Simulation summary

We ran HSE on S on N's site next to interstitial F in wurtzite GaN (space group P63mc) (in its lowest form at each charge) (remark: not checked against measurements) and found that its V_rel (q = 0) is 19.8 Å^3, its slope of the defect formation energy versus biaxial strain in the (001) plane (tensile positive) for charge state 0 is -358 meV/%, its dE_f/dε for uniaxial stress ∥ [100] (ε > 0 in tension, q = 0, min. over orientations) is -127 meV/% and its strain sensitivity of the defect formation energy under [100] uniaxial tensile stress, signed maximum over orientations (q = 0) is -110 meV/%. We ran RPBE on ZrN (space group Fm-3m) (under a constant hydrostatic pressure of 8 GPa, in tension along [111], other stresses relaxed, stress and strain counted from the hydrostatic state) (remark: past the first instability in r2SCAN) and found that its true stress σ at a tensile strain of 22.5% is 66.4 GPa, its true stress σ at a tensile strain of 25% is 72.1 GPa, its true stress σ at a tensile strain of 27.5% is 77.1 GPa, its true stress σ at a tensile strain of 30% is 81.7 GPa, its true stress σ at a tensile strain of 32.5% is 85.6 GPa and its true stress σ at a tensile strain of 35% is 88.9 GPa.